First-principles data

compound, symmetry, functional, magnetization M [μ_B/atom]
orthorhombic SnNiLiO4, Imma, PBE+U, 0.14
monoclinic Sn2MoSe6, C2/m, rev-vdW-DF2, 0.06
monoclinic PdNi2Co, P2/m, optB88-vdW, 0.84
trigonal Mo3VSTe7, P3m1, LDA, 0.06